Crystal	Symmetry	Functional	Remark	E_form [eV atom⁻¹]
Ca3Al2GaSi2NbO14	C2	SevenNet-l3i5 (machine-learned potential)	-	-2.86
La2SeSCl2	Pmn21	DFT (LDA)	doubtful: it includes the strain energy of another functional's geometry	-2.39
Ru5Ni	P4/mmm	DFT-PBEsol	-	0.14
Lu2TaNbO8	P2	DFT-PBEsol	-	-3.25
Sc3SiC	Pm-3m	MACE-MPA-0 (machine-learned potential)	-	-0.71
YTiN2	R-3m	hybrid DFT (HSE06)	-	-1.72
Au3AgZn2	P4/mmm	MACE-MPA-0 (machine-learned potential)	-	-0.17
Hf2ZrCN2	P3m1	PET-MAD-S 1.6 (machine-learned potential)	-	-1.72
Ta2NbMo3C3	P3m1	DFT-PBEsol	-	-0.42
CaYGe2	Amm2	PET-OMAD-S (machine-learned potential)	-	-0.81
L12 CrNi3	Pm-3m	rVV10	-	0.01
ordered Hf0.5Ti0.5Zn2Al	P-6m2	DFT (r2SCAN)	-	-0.09